monoclinic GeO2 by r²SCAN -> nearest neighbours (Ge–O) 1.86 Å
triclinic RhV4S8 (P-1) by r²SCAN -> nearest neighbours (V–S) 2.28 Å, nearest neighbours (Rh–S) 2.39 Å
tetragonal Cs3Sn2I2Cl5 (I4/mmm) by r2SCAN+rVV10 -> nearest neighbours (Sn–Cl) 2.77 Å, nearest neighbours (Sn–I) 3.16 Å, nearest neighbours (Cs–Cl) 3.70 Å
Ta5Nb4Rh (P4/mmm) by r²SCAN -> nearest neighbours (Ta–Rh) 2.79 Å, nearest neighbours (Ta–Nb) 2.83 Å
cubic Li6NiBr8 (Fm-3m) by r2SCAN+U -> nearest neighbours (Ni–Br) 2.59 Å, nearest neighbours (Li–Br) 2.73 Å
monoclinic NaAlGe2O6 (C2/c) by r²SCAN -> nearest neighbours (Ge–O) 1.72 Å, nearest neighbours (Al–O) 1.74 Å, nearest neighbours (Na–O) 2.26 Å
monoclinic AgIn4Bi (C2/m) by r²SCAN -> nearest neighbours (In–In) 2.74 Å, nearest neighbours (Ag–In) 2.75 Å, nearest neighbours (In–Bi) 3.19 Å
hexagonal Y10Ge3Sb3 (P-62m) by r²SCAN -> nearest neighbours (Y–Ge) 2.97 Å, nearest neighbours (Y–Sb) 3.00 Å, nearest neighbours (Y–Y) 3.11 Å
Ba2GaPuS5 (Cmc21) by r2SCAN+rVV10 -> nearest neighbours (Ga–S) 2.22 Å, nearest neighbours (Pu–S) 2.68 Å, nearest neighbours (Ba–S) 3.10 Å
tetragonal SmMn2Si2 (I4/mmm) by r²SCAN -> nearest neighbours (Si–Si) 2.43 Å, nearest neighbours (Mn–Si) 2.47 Å, nearest neighbours (Sm–Si) 3.13 Å
trigonal RbLiSiH6 (P312) by r²SCAN -> nearest neighbours (Si–H) 1.60 Å, nearest neighbours (Li–H) 1.92 Å, nearest neighbours (Rb–H) 2.68 Å
tetragonal Mg5Pt4In (P4/mmm) by r²SCAN -> nearest neighbours (Mg–Pt) 2.70 Å, nearest neighbours (In–In) 3.02 Å
rhombohedral Ra2SbCl (R-3m) by r2SCAN+rVV10 -> nearest neighbours (Ra–Cl) 3.49 Å, nearest neighbours (Ra–Sb) 3.51 Å
orthorhombic Sc6Cu2Au (Immm) by r²SCAN -> nearest neighbours (Cu–Cu) 2.34 Å, nearest neighbours (Sc–Cu) 2.63 Å, nearest neighbours (Sc–Au) 2.84 Å
rhombohedral Rb3Np3ZrS8 (R-3m) by r2SCAN+rVV10 -> nearest neighbours (Zr–S) 2.61 Å, nearest neighbours (Np–S) 2.79 Å, nearest neighbours (Rb–S) 3.31 Å
La4CoGa2 (P21/m) by r²SCAN -> nearest neighbours (La–Co) 2.38 Å, nearest neighbours (Co–Ga) 2.45 Å, nearest neighbours (Ga–Ga) 2.96 Å
monoclinic Co4GeN (C2/c) by r²SCAN -> nearest neighbours (Co–N) 1.85 Å, nearest neighbours (Co–Ge) 2.41 Å
rhombohedral Rb4Y3NpS8 (R-3m) by r2SCAN+rVV10 -> nearest neighbours (Y–S) 2.76 Å, nearest neighbours (Np–S) 2.82 Å, nearest neighbours (Rb–S) 3.28 Å
rhombohedral CsRb2Mn3Cl9 (R-3m) by r2SCAN+U+rVV10 -> nearest neighbours (Mn–Cl) 2.50 Å, nearest neighbours (Cs–Cl) 3.56 Å, nearest neighbours (Rb–Cl) 3.57 Å
CaP7 (P21/c) by r²SCAN -> nearest neighbours (P–P) 2.18 Å, nearest neighbours (Ca–P) 3.00 Å
rhombohedral Zn3MnCr8Se16 (R3m) by r²SCAN -> nearest neighbours (Zn–Se) 2.45 Å, nearest neighbours (Mn–Se) 2.49 Å, nearest neighbours (Cr–Se) 2.54 Å
EuAgAs (P63/mmc) by r²SCAN -> nearest neighbours (Ag–As) 2.61 Å, nearest neighbours (Eu–Ag) 3.29 Å
YbIrGe (Pnma) by r²SCAN -> nearest neighbours (Ir–Ge) 2.53 Å, nearest neighbours (Yb–Ge) 2.96 Å
Mg3Cu2Ga3 (Cmcm) by r²SCAN -> nearest neighbours (Cu–Ga) 2.41 Å, nearest neighbours (Mg–Cu) 2.80 Å, nearest neighbours (Mg–Ga) 2.80 Å
monoclinic Cs2Tl2MgBr6 (C2/m) by r2SCAN+rVV10 -> nearest neighbours (Mg–Br) 2.67 Å, nearest neighbours (Tl–Br) 3.17 Å, nearest neighbours (Cs–Br) 3.53 Å
rhombohedral Ti3PtC (R-3c) by r²SCAN -> nearest neighbours (Ti–C) 2.11 Å, nearest neighbours (Ti–Pt) 2.54 Å
orthorhombic FrTlS (Pnma) by r2SCAN+rVV10 -> nearest neighbours (Tl–S) 2.84 Å, nearest neighbours (Fr–S) 3.57 Å
tetragonal TaNbSn4 (I4/mcm) by r²SCAN -> nearest neighbours (Ta–Nb) 2.85 Å, nearest neighbours (Nb–Sn) 2.95 Å
rhombohedral CsK2TlBr6 (R3) by r2SCAN+rVV10 -> nearest neighbours (Tl–Br) 2.77 Å, nearest neighbours (K–Br) 3.18 Å, nearest neighbours (Cs–Br) 3.45 Å
monoclinic PbCdI2Br2 (C2/m) by r2SCAN+rVV10 -> nearest neighbours (Cd–Br) 2.83 Å, nearest neighbours (Cd–I) 2.99 Å, nearest neighbours (Pb–Br) 3.03 Å
triclinic C19H16N4S (P-1) by r2SCAN+rVV10 -> nearest neighbours (C–H) 1.08 Å, nearest neighbours (N–N) 1.28 Å, nearest neighbours (C–N) 1.31 Å, nearest neighbours (C–C) 1.37 Å, nearest neighbours (C–S) 1.73 Å
KMnScF6 (P-31c) by r2SCAN+U -> nearest neighbours (Sc–F) 2.02 Å, nearest neighbours (Mn–F) 2.13 Å, nearest neighbours (K–F) 2.68 Å